Calculated properties

Within r2SCAN with semicore states, an O atom (bonded to 3 In and 1 Ga at 2.04 to 2.40 Å) in amorphous In-Ga oxide (In:Ga = 3:1) (defect-free, quenched sample 5) (remark: such values missed their lab check; a learned potential made the glass) is found to have a nuclear quadrupole coupling constant C_Q of ¹⁷O of -2.50 MHz.
the reaction Ir(EtCp)(cod)* + H* → Ir(cod)* + EtCpH* on Ir(211) (EtCpH: 1-ethylcyclopentadiene, cod: 1,5-cyclooctadiene) was studied in harmonic transition-state theory on r2SCAN+rVV10//rev-vdW-DF2 (remark: the same calculation in rev-vdW-DF2 missed its lab check on barriers; the saddle is only one stage's, and another may be higher; the barrier may be far too high, as the path may not begin at the reactant's lowest pose; DFT didn't follow the whole path), where its log10 of the reverse reaction rate per site in s⁻¹ at unit coverages and 300 °C equals -11.9.
Within r2SCAN + one-dimensional multiphonon theory with HSE06 coupling, Sr on the Zr site in m-zirconia (total magnetic moment 0 μB for q = 0 and 1 μB for q = -1, metastable configuration at q = 0) (remark: one charge is never the lowest (negative U); the host also self-traps holes; other routes probably dominate; such values missed their lab check badly, and real capture can be far faster) is found to have a direct nonradiative multiphonon hole capture cross section at T = 300 K, initial charge state -1 of 2.5e-21 cm².
Within binary-encounter-Bethe (BEB) theory on G0W0 levels//ωB97X-D3(BJ), gaseous Me2CO (name: acetone) (remark: not checked against measurements) is found to have an incident electron energy at maximum ionization cross section of 82 eV.
Within HSE, a complex of Hf on the La site and Sr on the La site in hexagonal lanthanum oxide (charge +1, spin 1/2, about C1 symmetry, nucleus: O with 1 Hf at 2.01 Å and 3 La at 2.52 to 2.81 Å, part of the defect, 2.42 Å from the atom with the most spin) (remark: a lower, rearranged state exists) is found to have a ¹⁷O HFC principal value Aii (lowest in magnitude) of -4.29 MHz, a principal component of A(¹⁷O) with the second-largest magnitude of -5.40 MHz, a ¹⁷O principal hyperfine coupling constant (largest in magnitude) of -114 MHz and a core correction A1c to the ¹⁷O Fermi-contact hyperfine coupling of 31.6 MHz.
Within HSE, vanadium on the Ti site in anatase titanium dioxide (total spin moment of 1 μB in the 0 charge state and 2 μB in the -1 charge state) (remark: the host also self-traps holes; such barriers missed their lab check, and real ones can be far lower) is found to have an activation barrier for capture of a hole at charge -1, Marcus model of 1.00 eV.
A complex of N on the O site and N on the O site in hafnium silicate (HfSiO4) in I41/amd (charge +1, spin 1/2, about C1 symmetry, nucleus: N with 1 N at 1.37 Å, 1 Si at 1.76 Å and 2 Hf at 2.25 to 2.39 Å, part of the defect, 1.37 Å from the atom with the most spin) was studied in HSE (remark: a lower, rearranged state exists), where its ¹⁴N HFC principal value Aii (lowest in magnitude) equals -0.73 MHz, its intermediate-magnitude principal value of the ¹⁴N hyperfine tensor equals -1.31 MHz, its ¹⁴N hyperfine A-tensor eigenvalue with the largest absolute value equals 36.5 MHz and its core-polarization correction to the ¹⁴N Fermi-contact hyperfine coupling equals -11.5 MHz.
A C atom (in C6MoO6; bonded to O and Mo; one of 2 alike) of reacted Mo(CO)6 (split into C5MoO5 (on Ta) and CO (on Ta)) on bare θ-TaN(0001), ending in Ta (adsorption density 1.12 nm⁻²) was studied in RPBE ΔSCF on r2SCAN+rVV10 geometries (remark: its lab check passed, but had no case like this; the surface is metastable, as it has a lower form; other products may be lower), where its EB(C 1s) (EF = 0, calibrated to one experimental line) equals 285.47 eV.
A surface In atom (bonded to 2 P, and to F and N of the adsorbate; 0.5 Å below the adsorbate-free surface's top heavy atom) beside reacted NF3 (split into N (on In and P), 2 × F (on P) and F (on In)) on bare (110) face of InP (adsorption density 0.68 nm⁻²) was studied in r2SCAN on r2SCAN+rVV10 geometries (remark: other products may be lower), where its Bader effective charge of indium in the ground state equals 1.28 e and its Q_Bader of In (final state, incl. core-hole charge) equals 1.51 e.
Within ωB97X-D3(BJ), the exit-channel complex of the gas-phase VOCl3 + AlH(CH3)2 → VH(O)Cl2 + Al(CH3)2Cl ligand exchange (in the singlet electronic state) is found to have a separation of the aluminum and chlorine atoms between which the reaction forms a bond of 2.32 Å and a MBO of the Al–Cl bond that forms in the reaction of 0.54.
An In atom (bonded to 6 O at 2.11 to 2.26 Å) in In-Ga-Zn oxide (amorphous, 1:4:1 metal atomic ratio) (non-defective cell, melt-quench realization 5) was studied in r2SCAN with semicore states (remark: such values missed their lab check, which had only other elements; a learned potential made the glass), where its ¹¹⁵In quadrupolar coupling constant C_Q equals -146 MHz.
Within optB88-vdW//rev-vdW-DF2, the reaction Hf(MeCp)(NH)* + H* → Hf(NH)* + MeCpH* on Hf/N-terminated HfN(100) (MeCpH: 1-methylcyclopentadiene) (remark: this method puts whole depositions too far uphill) is found to have a reaction energy for separately adsorbed reactants and products of 1.67 eV.
Within r²SCAN, an O atom (neighbours Ga at 1.89 Å (which has 4 O), In at 2.08 Å (3 O), In at 2.17 Å (5 O); 3.21 Å from the defect) at an O vacancy holding one H (charge 0; as H on metal; the missing O was bonded to 2 In, 1 Ga and 1 Zn; nearest metals Ga at 1.8 Å, Zn at 2.0 Å, In at 2.3 Å, In at 3.6 Å and In at 3.7 Å) in a-InGaZnO4 (cooling rate 270 K/ps) (remark: a learned potential made the glass; this form is never the stable one in HSE06) is found to have a spin-up minus spin-down s-electron count in the atomic PAW sphere of 0.008 electrons and a spin-up minus spin-down p occupancy of the atom's PAW sphere of 0.063 electrons.
Within r²SCAN, Al on Si's site next to Sb on Si's site in diamond cubic Si in Fd-3m (in its lowest form at each charge) is found to have a relaxation volume of the defect with charge 0 of 16.5 Å³, a strain derivative of the formation energy in charge state 0 under tensile biaxial strain in the (001) plane of -126 meV/%, a rate of change of the formation energy with uniaxial-stress tensile strain along [110], q = 0, lowest value over orientations of -63 meV/% and a rate of change of the formation energy with uniaxial-stress tensile strain along [110], q = 0, highest value over orientations of -56 meV/%.
a Si vacancy near the HfSiO4/Si(001) interface (8.6 Å into the Si from interface 1, upper (001) face of Si against HfSiO4, site bonded to 4 Si, EF at the Si VBM, vs. Si) was studied in r²SCAN (remark: one site in one model; the defect moves or rebonds away from this site; not converged with the cell's size; not checked against measurements), where its E_form(q = -1) equals 4.36 eV.
Zn on Al's site next to a vacancy of O in α-Al2O3 in R-3c (charge 0, spin 1/2, about C1 symmetry, nucleus: O with 4 Al at 1.85 to 2.01 Å, 4.01 Å from the atom with the most spin) was studied in PBEsol on HSE06 geometries, where its Fermi contact hyperfine coupling a_iso of ¹⁷O equals -25.3 MHz, its anisotropic part b of the ¹⁷O hyperfine interaction (A∥ = a_iso + 2b) equals -4.29 MHz, its nuclear quadrupole coupling constant of ¹⁷O equals 2.77 MHz and its Voronoi spin population of the atom equals 0.030 electrons.
Pb on Zn's site in wurtzite ZnO in P63mc (net spin 1 μB at charge +1 and 0 μB at charge 0) was studied in DD-r2SCAN (remark: such values missed their lab check), where its vertical optical emission energy, conduction band to defect, charge +1 before capture equals 0.68 eV, its vertical optical ionization energy, electron to the conduction band, initial charge state 0 equals 2.28 eV, its vertical emission energy for radiative hole capture at charge state 0 equals 1.07 eV and its vertical excitation energy from the VBM to the defect level, initial charge state +1 equals 2.67 eV.
A complex of Sc on the Si site and a F interstitial in 4H-silicon carbide in P63mc (4H polytype, charge 0, on the C site with 4 Si at 1.89 Å and the Si site with 4 C at 1.88 to 1.89 Å, atom: Sc with 1 F at 1.87 Å, 4 C at 2.08 to 2.20 Å and 3 Si at 2.58 to 2.59 Å, part of the defect) was studied in PBEsol ΔSCF on r2SCAN geometries (remark: such values missed their lab check, which had only other elements), where its Sc 2p core-level shift with respect to Sc_Si in the -1 charge state equals 0.03 eV.
Within r²SCAN, a Zn atom (bonded to 5 O; 3.64 Å from the defect) at an O vacancy holding one H (charge -1; as H on metal; the missing O was bonded to 4 Zn; nearest metals Zn at 1.6 Å, Zn at 1.8 Å, Zn at 1.8 Å, Zn at 2.3 Å and Zn at 3.1 Å) in In-Ga-Zn oxide (amorphous, 1:3:6 metal atomic ratio) (remark: not checked against measurements; a learned potential made the glass; metals trap two of the electrons, and in HSE06 such forms are almost never as stable as charge +1; without the cell's charged background, about 0.2 eV higher per unit of positive charge; with the core hole its sign may differ) is found to have a Zn 1s binding energy shift in the initial-state approximation, relative to the Zn mean in the pristine film of 0.12 eV and an initial-state ΔBE(Zn 1s) vs. the same atom without the defect of -0.07 eV.
Within DLPNO-CCSD(T)/CBS//B3LYP-D4 plus ωB97M-V/SMD solvation, the aqueous cleavage of the Si-Si bond of SiF3-SiH3 (a cluster model of silicon) by F⁻ with NH4⁺ (3 further explicit waters, etchant at 1 mol/L, its parts already together, associative path) (remark: this method missed its lab check) is found to have a free energy of activation ΔG_act (25 °C, max. rise from reactants or any prior minimum) of 85.4 kJ/mol and a log10 k (Eyring, per bond, k in s⁻¹, 25 °C, 1 M preassociated etchant) of -2.2.
Within BEEF-vdW on rev-vdW-DF2 geometries, an ordered monolayer of the thiol C6HF5S (R-SH → RS* + ½ H2, R = pentafluorophenyl) on clean Al(111) (molecular coverage 4.15 nm⁻², 2 per periodic cell) (remark: not checked against measurements; a thicker slab binds a little more weakly) is found to have an average reaction energy per adsorbate (uncoated surface and gas as reference, negative = favourable) of -1.15 eV.
Within r²SCAN, Pd diffusing by the vacancy mechanism in tantalum disilicide (TaSi2) in P6222 (Ta-site substitutional–vacancy pair, vacancy also on the Ta site) (remark: not checked against measurements) is found to have an impurity–vacancy binding energy (positive if attractive) of 0.19 eV.
the reaction Al(N(CH3)2)2(Me-amd)* → Al(N(CH3)2)(Me-amd)* + N(CH3)2* on Al/Cu-terminated η2-CuAl(001) (axes b < c < a) (Me-amd: N,N'-dimethylacetamidinate) was studied in optB88-vdW//rev-vdW-DF2 (remark: the same calculation in rev-vdW-DF2 missed its lab check; the barrier may be too low, as DFT didn't follow the whole path), where its energy barrier for the surface reaction from the adsorbed initial state equals 0.90 eV and its transition-state level on the energy profile, with the gas-phase reactant as zero equals -2.28 eV.
Within r2SCAN ΔSCF on r2SCAN+rVV10 geometries, a C atom (in C4H9O; bonded to 3 H and C; one of 3 alike) of reacted tBuOH (split into C4H9O (on Si) and H (on Ge)) on Si0.5Ge0.5(100)-(2×1):H with one H per dimer atom (adsorption density 0.82 nm⁻²) (remark: not checked against measurements; one random arrangement of the alloy; other products may be lower) is found to have a core-level C 1s binding-energy shift (relative to C bonded to 3 H and C in gaseous tBuOH) of -0.99 eV, an initial-state part of the C 1s shift (relative to C bonded to 3 H and C in gaseous tBuOH) of 0.43 eV and a final-state (screening) part of the C 1s shift (relative to C bonded to 3 H and C in gaseous tBuOH) of -1.42 eV.